K$_2$NiO$_2$ in No. 139 | r2SCAN+U | K$_0$ 34 GPa
LaFe$_2$AsN in No. 63 | r2SCAN meta-GGA | K$_0$ 123 GPa